DFT results

TiCl(NH2)⁺ + Cl dissociation pathway of isolated TiCl2(NH2)⁺
functional: ωB97M-V//ωB97X-D3(BJ)
remark: not checked against measurements
dissociation energy at 0 K: 3.70 eV

the gas-phase dissociation Ni(allyl)⁺ → Ni + allyl⁺
functional: ωB97M-V//ωB97X-D3(BJ)
remark: not checked against measurements; unsure, as CCSD(T) disagrees
dissociation energy at 0 K: 3.29 eV

the gas-phase dissociation In(O2CH)2⁻ → In(O2CH) + O2CH⁻
functional: ωB97M-V//ωB97X-D3(BJ)
remark: not checked against measurements
dissociation energy at 0 K: 1.59 eV

the gas-phase dissociation ZnMe(OSiMe3)⁻ → ZnMe + OSiMe3⁻
functional: ωB97M-V//ωB97X-D3(BJ)
remark: not checked against measurements; the ion is at best metastable
dissociation energy at 0 K: 1.63 eV

TaBr⁺ + Cl dissociation pathway of isolated TaClBr⁺
functional: ωB97M-V//ωB97X-D3(BJ)
remark: not checked against measurements
dissociation energy at 0 K: 4.82 eV

H⁺ elimination from GaH(NH3)⁺ in vacuum to yield Ga(NH3)
functional: ωB97M-V//ωB97X-D3(BJ)
remark: not checked against measurements
dissociation energy at 0 K: 9.28 eV

the gas-phase dissociation SFCl⁺ → SCl⁺ + F
functional: ωB97M-V//ωB97X-D3(BJ)
remark: not checked against measurements
dissociation energy at 0 K: 3.52 eV

gas-phase dissociation CoCp(C2H4)2⁺ → Co(C2H4)2⁺ + Cp
functional: ωB97M-V//ωB97X-D3(BJ)
remark: not checked against measurements; the double hybrid and the other functionals disagree
dissociation energy at 0 K: 2.31 eV

the gas-phase dissociation BCl(OiPr)⁺ → B(OiPr)⁺ + Cl
functional: ωB97M-V//ωB97X-D3(BJ)
remark: not checked against measurements
dissociation energy at 0 K: 5.55 eV

gas-phase dissociation ScHEt2⁻ (rearranged) → ScEt2⁻ + H
functional: ωB97M-V//ωB97X-D3(BJ)
remark: not checked against measurements
dissociation energy at 0 K: 2.89 eV

Hf(OH)⁻(g) → Hf(g) + OH⁻(g)
functional: ωB97M-V//ωB97X-D3(BJ)
remark: not checked against measurements; an electronic state is unsure; an atom's spin-orbit lowering may be too small; more diffuse functions might bind the anion more; the ion is at best metastable
dissociation energy at 0 K: 3.78 eV

gas-phase dissociation SnHEt⁺ → SnH + C2H5⁺
functional: ωB97M-V//ωB97X-D3(BJ)
remark: not checked against measurements
dissociation energy at 0 K: 2.25 eV

gas-phase dissociation Zn(OH)(hfac)⁺ → Zn(hfac) + OH⁺, hfac: hexafluoroacetylacetonato
functional: ωB97M-V//ωB97X-D3(BJ)
remark: not checked against measurements
dissociation energy at 0 K: 7.24 eV

the gas-phase dissociation HfCl3(NH2)⁺ → HfCl3 + NH2⁺
functional: ωB97M-V//ωB97X-D3(BJ)
remark: not checked against measurements
dissociation energy at 0 K: 5.92 eV

the gas-phase dissociation SiHCl2I⁻ → SiCl2I⁻ + H
functional: ωB97M-V//ωB97X-D3(BJ)
remark: not checked against measurements
dissociation energy at 0 K: 1.55 eV

gas-phase dissociation Ru(EtCp)Et(CO)2⁺ → Ru(EtCp)Et(CO) + CO⁺
functional: ωB97M-V//ωB97X-D3(BJ)
remark: not checked against measurements
dissociation energy at 0 K: 8.14 eV

O⁺ elimination from ReOBr⁺ in vacuum to yield ReBr
functional: ωB97M-V//ωB97X-D3(BJ)
remark: not checked against measurements; unsure, as CCSD(T) disagrees; includes a large, rough spin-orbit shift; a ground state's spin is unsure
dissociation energy at 0 K: 11.58 eV

reaction RuH2Cl2⁺(g, rearranged) → RuHCl2(g) + H⁺(g)
functional: ωB97M-V//ωB97X-D3(BJ)
remark: not checked against measurements
dissociation energy at 0 K: 6.82 eV

ZrCl2(OH)⁻ + OH dissociation channel of gas-phase ZrCl2(OH)2⁻
functional: ωB97M-V//ωB97X-D3(BJ)
remark: not checked against measurements
dissociation energy at 0 K: 4.89 eV

the gas-phase dissociation SiHClI2⁺ (rearranged) → SiClI2 + H⁺
functional: ωB97M-V//ωB97X-D3(BJ)
remark: not checked against measurements
dissociation energy at 0 K: 7.74 eV

gas-phase dissociation InCl2(StBu)⁻ → InCl2⁻ + StBu
functional: ωB97M-V//ωB97X-D3(BJ)
remark: not checked against measurements
dissociation energy at 0 K: 1.57 eV

the gas-phase dissociation SiMe(NH2)⁺ → Si(NH2) + CH3⁺
functional: ωB97M-V//ωB97X-D3(BJ)
remark: not checked against measurements
dissociation energy at 0 K: 4.98 eV

gas-phase dissociation Se(vinyl)Cl⁺ → Se(vinyl) + Cl⁺
functional: ωB97M-V//ωB97X-D3(BJ)
remark: not checked against measurements
dissociation energy at 0 K: 6.96 eV

the gas-phase dissociation CF3CHFCF3⁻ (much stretched) → i-C3F7⁻ + H, parent molecule: 1,1,1,2,3,3,3-heptafluoropropane
functional: ωB97M-V//ωB97X-D3(BJ)
remark: not checked against measurements
dissociation energy at 0 K: 1.89 eV

gas-phase dissociation AlEt2⁺ → AlEt⁺ + C2H5
functional: ωB97M-V//ωB97X-D3(BJ)
remark: not checked against measurements
dissociation energy at 0 K: 3.07 eV

gas-phase dissociation LaHEt2⁺ (rearranged) → LaHEt + C2H5⁺
functional: ωB97M-V//ωB97X-D3(BJ)
remark: not checked against measurements
dissociation energy at 0 K: 3.83 eV

H⁺ elimination from NHCl2⁺ in vacuum to yield NCl2
functional: ωB97M-V//ωB97X-D3(BJ)
remark: not checked against measurements
dissociation energy at 0 K: 7.35 eV

loss of Br⁻ from gaseous WOBr4⁻ to give WOBr3
functional: ωB97M-V//ωB97X-D3(BJ)
remark: not checked against measurements
dissociation energy at 0 K: 2.67 eV

gas-phase dissociation In(OMe)3⁺ → In(OMe)2⁺ + OCH3
functional: ωB97M-V//ωB97X-D3(BJ)
remark: not checked against measurements
dissociation energy at 0 K: 1.29 eV

gas-phase dissociation ZnMe(hmds)⁻ → ZnMe + hmds⁻, hmds: bis(trimethylsilyl)amido
functional: ωB97M-V//ωB97X-D3(BJ)
remark: not checked against measurements; the ion is at best metastable
dissociation energy at 0 K: 1.34 eV

the gas-phase dissociation B(NH2)3⁺ → B(NH2)2 + NH2⁺
functional: ωB97M-V//ωB97X-D3(BJ)
remark: not checked against measurements
dissociation energy at 0 K: 7.55 eV

gas-phase dissociation SiMe2(nPr)⁻ → SiMe(nPr) + CH3⁻
functional: ωB97M-V//ωB97X-D3(BJ)
remark: not checked against measurements
dissociation energy at 0 K: 3.53 eV